Calculations on the P_{Si} defect in zinc-blende SiC (charge +1, no free-carrier scattering, 1e20 defects/cm³) with PBEsol (partly with r2SCAN force constants) + T-matrix and Boltzmann transport (remark: the same calculation in r2SCAN missed its lab check on dopants that give free carriers; the defect's scattering is probably a little low) yield a mean phonon-defect scattering rate from the force-constant change alone (2 THz) of 0.0040 ns⁻¹, a mean phonon-defect scattering rate from the force-constant change alone (3 THz) of 0.021 ns⁻¹, a mean phonon-defect scattering rate from the force-constant change alone (4 THz) of 0.083 ns⁻¹, a mean phonon-defect scattering rate from the force-constant change alone (6 THz) of 0.88 ns⁻¹, a mean phonon-defect scattering rate from the force-constant change alone (8 THz) of 5.1 ns⁻¹ and a mean phonon-defect scattering rate from the force-constant change alone (12 THz) of 9.6 ns⁻¹.

With harmonic transition-state theory on optB88-vdW//rev-vdW-DF2, we obtain for the BN(a) → B(a) + N(a) dissociation step on the Si-terminated (112) facet of tetragonal WSi2 (remark: the same calculation in rev-vdW-DF2 missed its lab check on barriers; an adsorbed atom has sunk below the surface; the surface itself rearranges) a log10 of the backward rate constant in s⁻¹ (300 °C, per site at unit coverages) of 1.5.

With RPBE on rescaled r2SCAN geometries, we obtain for O trapped at a vacancy of N in TiAlN2 in I41/amd (O next to 3 Al and 3 Ti) (remark: not checked against measurements) a binding energy of interstitial O to the vacancy (positive if they attract, without zero-point energy) of 5.67 eV and a binding energy of interstitial O to the vacancy (positive if they attract, with zero-point energy from r2SCAN) of 5.68 eV.

With B3LYP-D4/C-PCM, we obtain for the aqueous cleavage of the Si-O bond of Si(OH)3-OH by F⁻ with NH4⁺ (3 further explicit waters, etchant at 1 mol/L, its parts already together, associative path) (remark: this method missed its lab check) a Gibbs energy rise at 25 °C (between the two points that set ωB97M-V's barrier) of 60.4 kJ/mol.

Calculations on a N_{As}-V_{Ga} pair in zinc-blende GaAs in F-43m, No. 216 (charge -1, spin 1, about Cs symmetry, nucleus: N with 3 Ga at 1.92 Å, part of the defect, 4.34 Å from the atom with the most spin) with r2SCAN on HSE06 geometries (remark: in a test radical the isotropic part was over 25% off the all-electron value) yield an isotropic ¹⁴N hyperfine coupling a of 0.83 MHz and an axial ¹⁴N hyperfine coupling b (A∥ = a + 2b) of 0.59 MHz.

Calculations on a Br atom (in Br4Hf; bonded to Hf, and to 3 W of the surface; one of 2 alike) of reacted HfBr4 (split into Br2Hf (on W) and 2 × Br (on W)) on pristine W(110) (coverage 0.88 per nm²) with r2SCAN+rVV10 (remark: other products may be lower) yield a bond length Br-Hf of 3.23 Å, a shortest bond length Br-W (to the surface) of 2.68 Å, a longest bond length Br-W (to the surface) of 2.78 Å and a height above the adsorbate-free surface's top heavy atom of 2.2 Å.

Calculations on the etch step (*O)SiF3 + CH3F(g) → *OCH3 + SiF4(g) (CH3F breaking the last Si-O back bond; once the site has reacted with 1 HF) on a-SiO2 with a surface fluorine concentration of 4.1 at./nm² (at the Si that starts bonded to F at 1.56, F at 1.57, F at 1.57 and O at 1.61 Å, whose 1.61 Å bond breaks, 1.45 nm² cell) with transition-state theory on rev-vdW-DF2//r2SCAN+rVV10 (remark: r2SCAN+rVV10 missed its lab check on barriers; one patch of a glass that a learned potential made; one site of one small amorphous model; the surface is metastable, as it has a lower form) yield a log10 of the rate of crossing the barrier in s⁻¹ (from the gas at 1 Torr, per free site, 25 °C) of -32.9, a log10 of the rate of crossing the barrier in s⁻¹ (from the gas at 1 Torr, per free site, 250 °C) of -18.2, a log10 of the rate of crossing the barrier in s⁻¹ (from the gas at 1 Torr, per free site, 600 °C) of -10.1 and a log10 of the rate constant of crossing the barrier in s⁻¹ (from the adsorbed state, 25 °C) of -24.7.

With r2SCAN+rVV10, we obtain for a freestanding HfO2 membrane with (001) faces and 3 cation layers, derived from the polar oIII polymorph (Pca2_1) (polar axis c, with 1 × (F⁻ added on the positive face and O replaced by F on the negative face) per 26 Å² cell) (remark: not checked against measurements) a mean bond length of F bound to 2 cations (at the polarization's positive face) of 2.24 Å, a mean Bader charge of F bound to 2 cations (at the polarization's positive face) of -0.78 e, a mean bond length of O bound to 2 cations (at the polarization's positive face) of 2.01 Å, a mean Bader charge of O bound to 2 cations (at the polarization's positive face) of -1.29 e, a mean bond length of O bound to 3 cations (at the polarization's positive face) of 2.10 Å and a mean Bader charge of O bound to 3 cations (at the polarization's positive face) of -1.26 e.

With LC-ωPBE-D3(BJ)/SMD//B3LYP-D4 with no outer waters, we obtain for [VO2(H2O)4]⁺(aq) + C6H6O2(aq) ⇌ [VO(C6H5O2)(OH)(H2O)2]⁺(aq) + 2 H2O (ligand, in any protonation state: catecholate) (remark: not checked against measurements, and ωB97M-V/SMD's mean absolute error on binding constants is 8.1 log units) a log10 of the equilibrium constant at 25 °C of 0.7.

Calculations on an O atom (bonded to 2 In and 1 Ga; 3.82 Å from the defect) at an O vacancy holding one H (charge -1; as H on metal; the missing O was bonded to 2 In and 2 Zn; nearest metals In at 1.5 Å, In at 2.1 Å, Zn at 2.5 Å, Zn at 2.6 Å and Ga at 3.9 Å) in underdense amorphous InGaZnO4 of density 5.24 g/cm³ with r2SCAN meta-GGA (remark: such values missed their lab check; a learned potential made the glass; metals trap two of the electrons, and in HSE06 such forms are almost never as stable as charge +1) yield a quadrupole coupling C_Q of ¹⁷O of 4.72 MHz and a field-gradient asymmetry η of 0.83.

With LC-ωPBE-D3(BJ)/SMD//B3LYP-D4, we obtain for the reaction between Si(OH)2(CH3)(OSiH3) and H2SO4 in aqueous solution giving Si(OH)2(CH3)(OS(O)2(OH)) and SiH3(OH) (undissociated molecules at 1 mol/L in pure water, no explicit solvent) (remark: checked against only a few measurements) a Gibbs energy of reaction at 25 °C of 9.0 kJ/mol.

With rev-vdW-DF2, we obtain for solid Hf(C5H5)2(CH6B)2 (CH6B has SMILES [BH3-]C) (molecular crystal, space group Pna21, 4 formula units per primitive cell, hypothetical packing copied from the Zr analogue) a mean Hf-C bond length of 2.500 Å, a mean Hf-B bond length of 2.558 Å, a shortest intermolecular B-H contact of 2.66 Å, a shortest intermolecular H-H contact of 2.14 Å and a shortest intermolecular C-H contact of 2.74 Å.

Calculations on the reaction of SiH2Cl2 with CH3CH(CH3)OH to form SiH2ClOCH(CH3)2 and HCl in the gas phase with PBE0-D3(BJ)//ωB97X-D3(BJ) yield a reaction enthalpy at 298 K of -11.6 kJ/mol.

With LAK on r2SCAN geometries, we obtain for an O atom (bonded to 3 Ga; 3.50 Å from the defect) at interstitial H (charge +1; as a hydroxyl; nearest metals Ga at 2.4 Å, In at 2.7 Å, In at 2.8 Å, Ga at 3.1 Å and Ga at 3.3 Å) in amorphous In-Ga mixed oxide with a molar In-to-Ga ratio of 1:1 (remark: such values missed their lab check; a learned potential made the glass) a quadrupole coupling C_Q of ¹⁷O of 5.59 MHz.

Calculations on an O atom (bonded to 1 In and 3 Zn at 1.96 to 2.30 Å) in amorphous In-Zn mixed oxide with a molar In-to-Zn ratio of 1:2 (defect-free, quenched sample 2) with HSE06 on r2SCAN geometries (remark: such values missed their lab check; a learned potential made the glass) yield a quadrupole coupling C_Q of ¹⁷O of 4.99 MHz.

Calculations on a C atom (bonded to 2 H, C and Ga; one of 3 alike) of intact adsorbed GaEt3 on hydroxylated α-Al2O3(0001) (15.3 bridging OH/nm²) (coverage 0.73 per nm²) with r2SCAN on r2SCAN+rVV10 geometries yield a Bader charge of C (ground state) of -0.39 e, a Bader charge of C (with the core hole, counting its charge) of -1.18 e, an adsorbate's gain of Bader electrons with the core hole (which overstates the charge transfer) of 0.10 and a range of the initial-state C 1s shifts over the like atoms (highest less lowest) of 0.10 eV.

Calculations on the Ru_{Y} defect in cubic Y2O3 (on the 8a site with 6 O neighbours at a mean 2.28 Å, in the growth that favours it most, with chemical potentials relative to the elements of 0 eV for Ru and -6.8 eV for Y) with r2SCAN with HSE06 band edges (remark: not converged with the cell's size; not checked against measurements) yield a formation energy with Fermi level at valence band top (charge +3) of -3.85 eV.

Calculations on monoclinic (P21/c) ZrO2 with Mg on 3.12% of the cation sites and W on 3.12% of the cation sites (stress-free, one quasi-random Zr30MgWO64 cell) with DFT (PBEsol) yield a mean static permittivity (at fixed strain) of 21.1, a lowest principal static permittivity (at fixed strain) of 17.2, a middle principal static permittivity (at fixed strain) of 22.1 and a highest principal static permittivity (at fixed strain) of 24.1.

With optB88-vdW//rev-vdW-DF2, we obtain for Si2H6* dissociation to SiH3SiH2* + H* on O/Ru(0001) with 5.9 O atoms/nm² (1.02 nm² cell) (remark: the same calculation in rev-vdW-DF2 missed its lab check on clean surfaces' barriers; an adsorbate has partly split; it may split as it lands) an activation barrier from the adsorbed reactant of 0.05 eV.

With r2SCAN-D4//ωB97X-D3(BJ), we obtain for dissociative electron capture by gaseous C2H5Cl to form atomic hydrogen and CH2ClCH2⁻ (a loose cluster of fragments) (parent molecule: chloroethane) (remark: not checked against measurements) a thermochemical threshold energy at 0 K of 1.38 eV.

With B2GP-PLYP-D3(BJ)//ωB97X-D3(BJ), we obtain for the gas-phase dissociative ionization e⁻ + GeMeBr → GeMe⁺ + Br + 2 e⁻ (remark: not checked against measurements) a thermochemical threshold energy at 0 K of 10.53 eV.

With ωB97M-V//ωB97X-D3(BJ), we obtain for the gas-phase dissociative electron attachment e⁻ + CF3CHF → CF3CF⁻ + H (parent molecule: 1,2,2,2-tetrafluoroethyl radical) (remark: not checked against measurements) a thermochemical threshold energy at 0 K of 2.25 eV.

Calculations on substitutional Be on the Al site at the (111) intrinsic stacking fault in AlAs in F-43m, No. 216 (charge -1) with r2SCAN meta-GGA (remark: not checked against measurements) yield a segregation energy (on the site nearest the fault plane, negative if bound, from the side of the polar fault on which the guest's energy is lower) of 0.053 eV and a segregation energy (on the lowest site near the fault, negative if bound, from the side of the polar fault on which the guest's energy is lower) of 0.025 eV.

Calculations on the gas-phase DEA reaction CoI3 + e⁻ → CoI2⁻ + I with r2SCAN-D4//ωB97X-D3(BJ) (remark: not checked against measurements) yield a thermochemical threshold energy at 0 K of -1.17 eV.